As measured, S (native sulfur, Fddd) at ambient pressure has a band gap of 2.6 eV (approximate). With HSE06+D3, we obtain for S (Cmme) (at 4 GPa) a theoretical VBM–CBM gap of 1.29 eV.
Calculations on TiNb4 (R-3m) with HSE yield a volume of 17.7 Å3/atom.
With DSH, we obtain for Cs3 O2 S2 Ta1 (Imm2, No. 44) (at 1.5 GPa) a theoretical smallest valence-to-conduction band gap at the same k-point of 5.784 eV.
With GGA-PBEsol, we obtain for Ba1 Cu2 Mg1 (C2/m, No. 12) a N(E) within ~0.4 eV of E_F of 0.519 states/eV per atom.